Compound, System, Theory, Remark, Height z (z = 0 at the top heavy atom of the adsorbate-free surface) [Å]
a-HfO2 (6.7 OH/nm²), "Hf atom (in C7H12HfNO; bonded to N, O and 5 C, and to 2 O of the surface) of the adsorbed product of the step O-Hf(C5H5)(NMe2)2* + H2O → O-Hf(C5H5)(NMe2)(OH)* + HNMe2 (earlier: HfCp(NMe2)3 binds at O-H and loses NMe2 as HNMe2), coverage 0.84 per nm²", r2SCAN+rVV10, "one small patch, and a learned potential made the glass; the product may have lower forms", 0.4